| Formula | Symmetry | System | Theory | Result |
|---|---|---|---|---|
| rhombohedral HgMgO2 | R-3m | - | WC | direction-averaged hole mass mh (harmonic mean) 1.307 m_e |
| delafossite ScCuO2 | R-3m | -2.4% uniaxial strain along [0001] | PET-MAD-S 1.6 (machine-learned potential) | isotropic average of the lattice thermal conductivity tensor at room temperature 20.22 W/(m·K); phonon thermal conductivity perpendicular to the c-axis at room temperature 17.89 W/(m·K); phonon thermal conductivity along the c-axis at room temperature 24.88 W/(m·K); average κL at room temperature (isotopically pure) 20.64 W/(m·K) |